Computed values

Q: What does HSE06 give for H-decorated O vacancy near the interface of amorphous La2O3 on amorphous SiO2 (d_int = 0.5 Å (in a-La2O3, from interface #1)) (remark: one site in one model; includes a wider rearrangement of the stack; not checked against measurements)?
A: The dissociation energy for release of a free H atom, defect charge q = 0 in both initial and final states is 1.69 eV and the E_bind of H (isolated-atom reference, positive = stable against loss of the atom), E_F at the amorphous La2O3 CBM is 3.36 eV.